| crystal | system | theory | remark | lowest segregation energy, referenced to a substitutional site in bulk NiAl (negative values favour segregation) [eV] |
|---|---|---|---|---|
| substitutional Mn at the Al site of the Σ5 (310)[001] symmetric tilt grain boundary in CsCl-type NiAl | area per solute atom of 0.78 nm² | r²SCAN | not checked against measurements | -0.14 |